First-principles data

compound & case & theory & remark & result \\
\hline
a shorted capacitor of tetragonal (P4mm) PbTiO3 (001) between Ni-ended NiAl(001) electrodes & 16 cation planes thick, ending in TiO2 below and PbO above, CsCl-type NiAl strained to fit the film, abrupt single-domain model, at the bottom electrode & r2SCAN+rVV10 & this method missed its lab check; carriers spilled into the film in r2SCAN+rVV10, so barriers and fields reflect a pinned band edge, not the interface; includes any change in the interface's bonding & switching-induced shift of the electron injection barrier (P away from minus toward the electrode) 1.48 eV; eff. screening length 0.092 Å \\
amorphous gallium zinc oxide with an atomic Ga:Zn ratio of 2:1 & Ga atom (bonded to 4 O at 1.81 to 1.94 Å) (the higher in coupling of 2 such), undefected host, quenched structure no. 7 & HSE06 on r2SCAN geometries & such values missed their lab check; a learned potential made the glass & quadrupole interaction constant C_Q of the ⁷¹Ga nucleus 22.0 MHz \\